Computed values

Q: What does RPBE on rescaled r²SCAN geometries give for a freestanding [110]-oriented nanowire, 0.57 nm in diameter, of cubic AlRh in Pm3̄m (periodic Al₄Rh₄ cell of 8 atoms, current parallel to the wire, at 300 K) (remark: not checked against measurements)?
A: The conductance in the ballistic limit (Fermi energy shifted by -0.2 eV) is 4.76 G₀, the conductance in the ballistic limit (Fermi energy shifted by -0.1 eV) is 4.25 G₀, the conductance in the ballistic limit (Fermi energy shifted by +0.1 eV) is 3.96 G₀ and the conductance in the ballistic limit (Fermi energy shifted by +0.2 eV) is 4.01 G₀.

Q: What does transition-state theory on rev-vdW-DF2//r²SCAN+rVV10 give for the reaction O-Si(nPr)(OMe)2* + H → O-Si(OMe)2* + C3H8 (ligand's removal by a hydrogen atom; following O-H* + Si(nPr)(OMe)3 → O-Si(nPr)(OMe)2* + MeOH; the grafted Si is bonded to one O of the surface) on α-cristobalite SiO₂(101) surface with a single-silanol density of 4.9 nm⁻² (surface cell area 1.63 nm²) (remark: not checked against measurements)?
A: The log rate (base 10, s⁻¹ per free site) with the gas at 1 Torr as the initial state, at 100 °C is -8.8, the log rate (base 10, s⁻¹ per free site) with the gas at 1 Torr as the initial state, at 200 °C is -5.8, the log rate (base 10, s⁻¹ per free site) with the gas at 1 Torr as the initial state, at 300 °C is -3.8 and the log rate (base 10, s⁻¹ per free site) with the gas at 1 Torr as the initial state, at 400 °C is -2.5.

Q: What does r²SCAN+rVV10 give for Al_6 cluster adsorbed on Ta(110) (minimum-energy piled-up or vertical arrangement)?
A: The shortest Al-Al internuclear distance in the cluster is 2.60 Å, the shortest bond length to surface Ta is 2.67 Å, the cluster net spin magnetic moment from Hirshfeld analysis is 0.0 Bohr magnetons and the E_adh (vs. isolated cluster at its as-adsorbed geometry, positive if bound) is 14.15 eV.

Task: estimate the harmonic transition-state theory on rev-vdW-DF2 result for direct dissociation of CN* to adsorbed C and adsorbed N over Ru(101̄1) (remark: this method missed its lab check on barriers).
Answer: log10 k_fwd (s⁻¹) at 200 °C 1.0, log10 k_fwd (s⁻¹) at 300 °C 3.1, log10 k_fwd (s⁻¹) at 400 °C 4.6 and common logarithm of the rate constant of the back reaction in s⁻¹ per site, at 300 °C and unit coverages -5.4

Task: estimate the PBE0-D3(BJ)//ωB97X-D3(BJ) result for the gas-phase dissociative electron attachment e⁻ + InMe(NCO) → In(NCO)⁻ + CH3 (remark: not checked against measurements).
Answer: 0 K thermochemical limit for the reaction 0.01 eV

Task: estimate the transition-state theory on ωB97M-V//PBE0-D3(BJ) result for the gas-phase reaction ZrCl3(NHEt) → ZrCl3(NH2) + C2H4 (remark: not checked against measurements).
Answer: log10 of the high-pressure-limit unimolecular rate constant k∞ in s⁻¹ at 200 °C -20.8, log10 of the high-pressure-limit unimolecular rate constant k∞ in s⁻¹ at 300 °C -14.8 and log10 of the high-pressure-limit unimolecular rate constant k∞ in s⁻¹ at 400 °C -10.5

Task: estimate the PBE0-D3(BJ) on r²SCAN+rVV10 geometries result for the reaction Si-O + HCl → Si-Cl + H-O of one molecule with one Si-O bond in porous OSG low-k dielectric (SiCOH) with Si:CH3 = 3:2 (represented by Si₂₇C₁₈O₄₅H₅₄) (attack at the Si of one SiO3C1 unit, 1.62 Å bond taken as typical, leaving O shared by 2 Si with a bridging angle of 141°) (remark: the same calculation in r2SCAN+rVV10 missed its lab check on reaction energies; the glass is a bond-switching model).
Answer: ΔE_rxn (vs. free molecule + empty glass, negative = favourable) 0.34 eV

Q: What does B2GP-PLYP-D3(BJ)//ωB97X-D3(BJ) give for the gas-phase dissociative ionization e⁻ + Ru(cod)(CO)2 → Ru(cod)(CO)⁺ + CO + 2 e⁻ (cod: 1,5-cyclooctadiene) (remark: not checked against measurements)?
A: The 0 K thermochemical limit for the reaction is 8.49 eV.

Task: estimate the rev-vdW-DF2//r²SCAN+rVV10 result for the reaction Hf(MeCp)2Me(OMe) → C14H19HfO* + H* (by C-H scission; Hf(MeCp)2Me(OMe) = methoxo(methyl)bis(methylcyclopentadienyl)hafnium) at a full inhibitor layer of butanal (bound by butanal → C4H7O* + ½ H2; 4.0 per nm²) on pristine W(110) (1.48 nm² surface unit cell) (remark: not checked against measurements).
Answer: apparent barrier (transition state vs. separated reactants) 1.38 eV, activation energy from the adsorbed state 2.01 eV and transition-state energy difference between the inhibited and uninhibited surfaces (inhibited − uninhibited, each at its best site) 3.78 eV

Task: estimate the r²SCAN+rVV10 result for a 4-atom Co cluster on bare GaN(10-10) (lowest heaped or upright form).
Answer: shortest Co-Co internuclear distance in the cluster 2.23 Å, shortest bond length to surface N 1.86 Å, net Bader charge of the cluster 0.55 e, cluster net spin magnetic moment from Hirshfeld analysis 8.1 Bohr magnetons and E_adh (vs. isolated cluster at its as-adsorbed geometry, positive if bound) 6.16 eV

Task: estimate the HSE06 on r²SCAN geometries result for an O atom (bonded to 1 In, 2 Ga and 1 Zn; 3.22 Å from the defect) at interstitial H (charge +1; as a hydroxyl; nearest metals In at 2.6 Å, In at 2.6 Å, Zn at 2.8 Å, Ga at 3.0 Å and Ga at 3.0 Å) in amorphous InGaZnO4 of low density (5.53 g/cm³) (remark: such values missed their lab check; a learned potential made the glass).
Answer: C_Q(¹⁷O) 4.09 MHz

Task: estimate the scalar-relativistic CCSD(T) result for the isolated neutral Ge–Lu diatomic system (ΔE = E_pair − ΣE_atom, lowest electronic state identified) (remark: not checked against measurements).
Answer: E_int at R = 1 Å 174.1 eV, E_int at R = 1.1 Å 110.6 eV, E_int at R = 1.2 Å 70.67 eV, E_int at R = 1.3 Å 45.38 eV, E_int at R = 1.4 Å 29.23 eV and E_int at R = 1.5 Å 18.79 eV

Task: estimate the harmonic transition-state theory on RPBE//rev-vdW-DF2 result for dissociation of cyclic CH(SiI₂)CHCHCHCH* into (Cp)* + SiI₂* on Co/Si-terminated CoSi(100) (remark: a bond is so stretched that an adsorbate may be little more than its pieces; the barrier may be far too high, as the path may not begin at the reactant's lowest pose).
Answer: log10 k_fwd (s⁻¹) at 200 °C 6.0, log10 k_fwd (s⁻¹) at 300 °C 7.3 and log10 k_fwd (s⁻¹) at 400 °C 8.3

Task: estimate the r²SCAN+rVV10 result for the DMATMS/Cu(111) adsorption system with a bare substrate surface (1.14 intact molecules per nm²).
Answer: shortest bond length between an N atom of the adsorbate and an Cu atom of the surface 2.32 Å, largest Δd(Si-N) on adsorption 0.068 Å and largest Δd(C-N) on adsorption 0.028 Å

Q: What does r²SCAN ΔSCF on r²SCAN+rVV10 geometries give for an F atom (in F3S; bonded to S; F-S 1.61 Å) of reacted SF6 (split into F3S (on Si) and 3 × F (on Si)) on adsorbate-free Si(100) with buckled Si-Si dimers in a p(2×2) arrangement (adsorption density 0.85 nm⁻²) (remark: its lab check passed, but had no case like this; other products may be lower; less sure, as electrons probably drifted into a level that the hole pulls down)?
A: The F 1s BE (vs. E_vac of the adsorbate-free surface, one-point calibration to experiment) is 691.27 eV.

Task: estimate the HSE result for an O vacancy holding one H (charge 0; as H on metal; the missing O was bonded to 1 In and 2 Ga; nearest metals In at 1.6 Å, Ga at 2.0 Å, Ga at 2.7 Å, Ga at 3.5 Å and In at 3.7 Å) in amorphous indium gallium oxide with an atomic In:Ga ratio of 1:1 (remark: not checked against measurements; a learned potential made the glass).
Answer: relative energy referenced to the average of the two adjacent charge states (if positive, not stable at any Fermi level) 1.15 eV

Task: estimate the HSE06 on r²SCAN geometries result for an In atom (bonded to 6 O; 3.74 Å from the defect) at an O vacancy holding one H (charge -1; as H on metal; the missing O was bonded to 1 In and 2 Ga; nearest metals Ga at 1.6 Å, Ga at 2.2 Å, In at 2.5 Å, Ga at 2.7 Å and Ga at 3.5 Å) in In-Ga-Zn oxide (amorphous, 2:3:1 metal atomic ratio) (remark: such values missed their lab check, which had only other elements; a learned potential made the glass; it may ionize in a larger cell; metals trap two of the electrons, and in HSE06 such forms are almost never as stable as charge +1).
Answer: ¹¹⁵In quadrupolar coupling constant C_Q 318 MHz

Q: What does PBEsol on HSE06 geometries give for a vacancy of O next to a vacancy of O in HfO2 in Pca21 (charge -1, spin 1/2, on the O site with 4 Hf at a mean 2.18 Å and the O site with 4 Hf at a mean 2.18 Å, about C1 symmetry, nucleus: Hf with 6 O at 2.06 to 2.22 Å, 3.4 Å from the atom with the most spin) (remark: hardly checked against measurements for such a metal; this charge is never the stable one; the electron may be partly the host's own; the orbital term is left out, and may be large; the isotropic part lacks core polarization)?
A: The isotropic component of the ¹⁷⁷Hf hyperfine tensor is -7.48 MHz and the axial part (A∥ − A_iso)/2 of the ¹⁷⁷Hf hyperfine tensor is 1.40 MHz.

Q: What does RPBE//rev-vdW-DF2 give for iPr-dad adsorbed on Ni(111) (iPr-dad: 1,4-diisopropyl-1,4-diazabutadiene) (remark: the same calculation in rev-vdW-DF2 missed its lab check)?
A: The adsorption energy (negative values indicate binding) is -0.09 eV and the E_form (ref. CH₄(g), NH₃(g), H₂(g)) is 9.51 eV.

Q: What does PBE0-D3(BJ)/SMD//B3LYP-D4 with 12 explicit outer waters give for the aqueous equilibrium [CrOF4(OH)]⁻ + HF ⇌ [CrOF5]⁻ + H2O (remark: not checked against measurements, and ωB97M-V/SMD's mean absolute error on binding constants is 1.8 log units; a relaxation didn't converge; a species often fell apart among outer waters)?
A: The logarithmic equilibrium constant log K at 25 °C is -5.2.

Task: estimate the PBE0-D3(BJ)/SMD//B3LYP-D4 with no outer waters result for the aqueous equilibrium [Ce(H2O)9]⁴⁺ + Cl⁻ ⇌ [CeCl(H2O)7]³⁺ + 2 H2O (remark: the same calculation in ωB97M-V/SMD missed its lab check; the method's mean absolute error on like measurements is 8.8 log units).
Answer: common logarithm of the equilibrium binding constant at 25 °C 12.7

Q: What does harmonic transition-state theory on optB88-vdW//rev-vdW-DF2 give for dissociation of adsorbed cyclo[C(CH₂CH₃)(O)CHCCHCH] into cyclo[C(CH₂CH₃)(O)CCCHCH]* and H* on Rh(211) (remark: the same calculation in rev-vdW-DF2 missed its lab check on barriers)?
A: The log10 k_fwd (s⁻¹) at 200 °C is 8.2, the log10 k_fwd (s⁻¹) at 300 °C is 9.2, the log10 k_fwd (s⁻¹) at 400 °C is 9.9 and the common logarithm of the rate constant of the back reaction in s⁻¹ per site, at 300 °C and unit coverages is 6.4.

Task: estimate the DFT-LDA result for the rutile phase of TiO₂ ((001) layer, 0% equibiaxial strain, P42/mnm monodomain, rutile aristotype axes a ≤ b, constant-strain conditions at 0 K) (remark: the same calculation in r2SCAN+rVV10 missed its lab check; undoped rutile TiO2 comes out much too soft).
Answer: out-of-plane dielectric constant between fields of ±1 MV/cm 272, P_ind normal to the film (E = 1 MV/cm) 23.99 μC/cm² and capacitive energy density at 1 MV/cm (E ⊥ film plane) 10.85 J/cm³

Q: What does DD-RSH-CAM give for the point defect Cu_As in monoclinic As₂Se₃ in C2/m (Wyckoff position 4i, 6-fold coordinated by Se, average bond length 2.68 Å) (remark: this charge state isn't settled)?
A: The shortest Cu–Se bond length, q = -4 is 2.44 Å and the distance of the Cu atom from the lattice site, charge -4 is 0.64 Å.